First-principles data

compound & system & functional & remark & energy change on moving the solute from a substitutional site in bulk Mo to the segregation site [eV] \\
\hline
Hf-doped Σ9 (221)[11̄0] symmetric tilt grain boundary in bcc Mo & solute on the Mo site 3.8 Å away from the interface plane, boundary area of 0.89 nm² per solute atom & r²SCAN & this method missed its lab check & -0.05 \\